Calculated properties

- fluorinated bixbyite In$_2$O$_3$(111) slab with 3.4 F_bridge per nm² plus 0.6 adsorbed HF per nm², A = 1.78 nm² per surface cell: r2SCAN+rVV10 highest occupied level of the slab (relative to vacuum) -7.09 eV, lowest unoccupied level of the slab (relative to vacuum) -5.34 eV
- clean Si(001)-2×1, with its top layer of Sb, reaction Al (adatom) + Sb (top layer) → Al (top layer) + Sb (adatom) (incorporation of an adatom), 2.36 nm² cell: r2SCAN+rVV10 (remark: its k-points omit Γ, so the gap may be too wide) highest occupied level of the slab (with Al as an adatom, relative to vacuum) -4.75 eV, lowest unoccupied level of the slab (with Al as an adatom, relative to vacuum) -3.97 eV, highest occupied level of the slab (with Al in the top layer, and the Sb atom that it displaced as an adatom nearby, relative to vacuum) -5.35 eV, lowest unoccupied level of the slab (with Al in the top layer, and the Sb atom that it displaced as an adatom nearby, relative to vacuum) -4.50 eV
- a-Si$_2$N$_2$O (1.7 NH$_2$ nm⁻², 3.4 OH nm⁻², 3.4 NH nm⁻²), etch step (*NH)(*O)SiF2 + H2O(g) → (*NH)SiF2(OH) + *OH (H2O breaking the Si-O back bond; once the site has reacted with 1 HF), at the Si that starts bonded to F at 1.58, F at 1.60, O at 1.62 and N at 1.68 Å, whose 1.62 Å bond breaks, 1.18 nm² cell: r2SCAN+rVV10 (remark: one patch of a glass that a learned potential made; one site of one small amorphous model; the surface is metastable, as it has a lower form) highest occupied level of the slab (before the step, relative to vacuum) -5.50 eV, lowest unoccupied level of the slab (before the step, relative to vacuum) -1.10 eV, change in the cell's outward dipole (at the transition state, from the surface before the step) -0.17 e Å, Hirshfeld charge of the reacting Si atom (at the transition state) 0.54 e
- otherwise H-covered 4H-SiC(000-1), reaction H(g) + SiH3* → SiH2* + H2(g) (abstraction by a radical) at a surface C atom, a neighbouring C bears H, 0.98 nm² cell: r2SCAN+rVV10 (remark: its k-points omit Γ, so the gap may be too wide) highest occupied level of the slab (before the step, relative to vacuum) -4.56 eV, lowest unoccupied level of the slab (before the step, relative to vacuum) -1.32 eV, highest occupied level of the slab (after the step, with any gaseous product gone, relative to vacuum) -4.59 eV, lowest unoccupied level of the slab (after the step, with any gaseous product gone, relative to vacuum) -2.54 eV
- amorphous SiO2 with 4.1 Si-CH3 per nm², etch step (*O)3Si(CH3) + HF(g) + NH3(g) → (*O)2SiF(CH3) + *OH + NH3(g) (HF breaking the Si-O back bond, with NH3 as the proton's relay), at the Si that starts bonded to O at 1.61, O at 1.64, O at 1.66 and C at 1.84 Å, whose 1.66 Å bond breaks, 1.45 nm² cell: r2SCAN+rVV10 (remark: may include the release of crowding strain; one patch of a glass that a learned potential made; one site of one small amorphous model) highest occupied level of the slab (after the step, with any gaseous product gone, relative to vacuum) -7.09 eV, lowest unoccupied level of the slab (after the step, with any gaseous product gone, relative to vacuum) -1.24 eV, change in the cell's outward dipole (after the step, with any gaseous product gone, from the surface before the step) -0.10 e Å
- a-Al$_2$O$_3$ (7.2 OH/nm²), full inhibitor layer of imidazole (bound by imidazole → imidazole*), 1.8 molecules per nm² in a 1.11 nm² surface cell: r2SCAN+rVV10 (remark: one more molecule would fit; one patch of a glass that a learned potential made; the slab has a lower form) highest occupied level of the slab (relative to vacuum) -4.85 eV, lowest unoccupied level of the slab (relative to vacuum) -0.35 eV
- H/Si(110) at a coverage of one H on every top-layer Si atom, etch step H2O2(g) → H2O (near the surface, with no covalent bond to it) + O (on the site's own Si and its neighbour Si), with the surface's Si-Si (the named bond) parted (the first reaction of H2O2 near the Si-Si chain bond of (*Si)(*SiH)SiF2; once the site has reacted with 1 HF), 1.25 nm² slab model: r2SCAN+rVV10 (remark: its k-points omit Γ, so the gap may be too wide) highest occupied level of the slab (before the step, relative to vacuum) -5.50 eV, lowest unoccupied level of the slab (before the step, relative to vacuum) -3.45 eV
- hydroxylated monoclinic ZrO$_2$ ($\bar{1}$11) surface with a bridging OH density of 4.5 nm⁻², full inhibitor layer of 3-hexyne (bound by hexyne + H* → C6H11*), 3.0 molecules per nm² in a 1.33 nm² surface cell: r2SCAN+rVV10 (remark: sensitive to the site; this layer may not form) highest occupied level of the slab (relative to vacuum) -4.81 eV, lowest unoccupied level of the slab (relative to vacuum) -1.77 eV
- β-Si$_3$N$_4$(0001) surface with 6.0 F atoms and 6.0 NH groups per nm², etch step (*N)2(*NH)SiF + HF(g) + HF(g) → (*N)2SiF2···*NH2 + HF(g) (HF adding across the Si-N back bond (to *NH), with a second HF as the proton's relay), 1.50 nm² slab model: r2SCAN+rVV10 (remark: one edge is a state of the slab's back) highest occupied level of the slab (before the step, relative to vacuum) -6.26 eV, lowest unoccupied level of the slab (before the step, relative to vacuum) -1.67 eV, highest occupied level of the slab (after the step, with any gaseous product gone, relative to vacuum) -6.47 eV
- (100) surface of Si$_{0.5}$Ge$_{0.5}$ whose dimers each carry OH on silicon and H on germanium, on alternate sides of the row, etch step (*Ge)(*GeH)(*Si)Si(OH) + HBr(g) → (*Ge)(*GeH)SiBr(OH) + *SiH (HBr breaking the Si-Si back bond), target Si bound before the step to O at 1.66 Å, another Si at 2.36 Å and two Ge neighbours at 2.40 and 2.47 Å, 2.36 Å bond severed, in-plane cell area 1.22 nm²: r2SCAN+rVV10 (remark: its k-points omit Γ, so the gap may be too wide; one random arrangement of the alloy) highest occupied level of the slab (before the step, relative to vacuum) -4.73 eV, lowest unoccupied level of the slab (before the step, relative to vacuum) -3.24 eV
- initially bare wurtzite ZnO(10$\bar{1}$0) after O → 2 F substitution of 0.7 O per nm², A = 1.34 nm² per surface cell: HSE06//r2SCAN+rVV10 highest occupied level of the slab (relative to vacuum) -6.97 eV, lowest unoccupied level of the slab (relative to vacuum) -4.41 eV
- amorphous WO$_3$, OH coverage 4.1 nm⁻² (native WOx model), inhibitor layer of 3-hexyne (bound by hexyne + H* → C6H11*), 0.7 molecules per nm² in a 1.46 nm² surface cell: r2SCAN+rVV10 (remark: one patch of a glass that a learned potential made) highest occupied level of the slab (relative to vacuum) -6.11 eV, lowest unoccupied level of the slab (relative to vacuum) -5.10 eV
- clean GaN(10$\bar{1}$0) surface, etch step NF3(g) → 3 F (each on 1 Ga) + N (on 1 N), which frees N2 (NF3 breaking its N-F bond), 0.99 nm² slab model: r2SCAN+rVV10 highest occupied level of the slab (before the step, relative to vacuum) -5.88 eV, lowest unoccupied level of the slab (before the step, relative to vacuum) -3.96 eV, change in the cell's outward dipole (at the transition state, from the surface before the step) 0.21 e Å
- CoCl$_2$(10$\bar{1}$4) plus one CoCl$_2$ unit, A = 1.49 nm² per surface cell: HSE06-D3(BJ)//r2SCAN+rVV10 highest occupied level of the slab (relative to vacuum) -7.76 eV, lowest unoccupied level of the slab (relative to vacuum) -4.35 eV
- hydroxylated monoclinic HfO$_2$($\bar{1}$11), with 2.3 terminal OH and 2.3 bridging OH per nm², after replacing 3.1 OH per nm² by Cl, A = 1.31 nm² per surface cell: r2SCAN+rVV10 highest occupied level of the slab (relative to vacuum) -7.19 eV, lowest unoccupied level of the slab (relative to vacuum) -2.71 eV
- H-covered 4H-SiC(000-1), neutral O atom on C's site, 0.98 nm² cell: r2SCAN+rVV10 (remark: includes a rearrangement of the surface; its k-points omit Γ, so the gap may be too wide) highest occupied level of the slab (with O in the top atomic layer, relative to vacuum) -4.42 eV, lowest unoccupied level of the slab (with O in the top atomic layer, relative to vacuum) -1.29 eV, highest occupied level of the slab (with O in the third atomic layer, relative to vacuum) -1.87 eV, lowest unoccupied level of the slab (with O in the third atomic layer, relative to vacuum) -0.72 eV
- bare InP(110), reaction H2S(g) → SH* + H* (dissociative adsorption; SH goes to the In atom and H to the P atom) at two top atoms that surface each other across a trough (bare In and bare P), lateral cell size 1.47 nm²: r2SCAN+rVV10 (remark: its k-points omit Γ, so the gap may be too wide) highest occupied level of the slab (before the step, relative to vacuum) -5.61 eV, lowest unoccupied level of the slab (before the step, relative to vacuum) -3.66 eV
- pristine (110) facet of rutile-phase GeO$_2$, etch step HBr(g) → Br (on 1 Ge) + H (on 1 O) (HBr splitting its H-Br bond, starting over Ge and O), 1.07 nm² slab model: r2SCAN+rVV10 (remark: sensitive to the slab's thickness) highest occupied level of the slab (before the step, relative to vacuum) -8.28 eV, lowest unoccupied level of the slab (before the step, relative to vacuum) -6.02 eV, change in the cell's outward dipole (with the products adsorbed, from the surface before the step) 0.09 e Å
- Ge(100) slab with HF uptake of 1.6 molecules per square nanometre, built from the bare p(2×2) surface with buckled dimers, A = 1.28 nm² per surface cell: HSE06//r2SCAN+rVV10 (remark: r2SCAN+rVV10 missed its lab check on level shifts) highest occupied level of the slab (relative to vacuum) -5.72 eV, lowest unoccupied level of the slab (relative to vacuum) -4.61 eV
- YF$_3$ surface with (010) orientation, A = 1.66 nm² per surface cell: r2SCAN+rVV10 highest occupied level of the slab (relative to vacuum) -9.48 eV, lowest unoccupied level of the slab (relative to vacuum) -1.62 eV
- CuI surface with (110) orientation, A = 1.52 nm² per surface cell: r2SCAN+rVV10 highest occupied level of the slab (relative to vacuum) -5.01 eV, lowest unoccupied level of the slab (relative to vacuum) -2.44 eV
- amorphous MoO$_3$, OH coverage 4.1 nm⁻² (native MoOx model), full inhibitor layer of 3-hexyne (bound by hexyne + H* → C6H11*), 2.7 molecules per nm² in a 1.46 nm² surface cell: r2SCAN+rVV10 (remark: one patch of a glass that a learned potential made) highest occupied level of the slab (relative to vacuum) -5.37 eV, lowest unoccupied level of the slab (relative to vacuum) -4.30 eV
- amorphous TiO2 with 4.1 OH per nm², inhibitor layer of trimethoxy(propyl)silane (bound by Si(nPr)(OMe)3 + H* → SiC5H13O2* + CH4O), 1.46 nm² cell, 0.7 molecules per nm²: r2SCAN+rVV10 (remark: one patch of a glass that a learned potential made; sensitive to the site) highest occupied level of the slab (relative to vacuum) -7.19 eV, lowest unoccupied level of the slab (relative to vacuum) -4.13 eV
- monolayer h-BN, reaction Hf(NMe2)4 → Hf(NMe2)3* + NMe2* (dissociative adsorption), 1.35 nm² cell: r2SCAN+rVV10 highest occupied level of the slab (before the step, relative to vacuum) -6.42 eV, lowest unoccupied level of the slab (before the step, relative to vacuum) -0.82 eV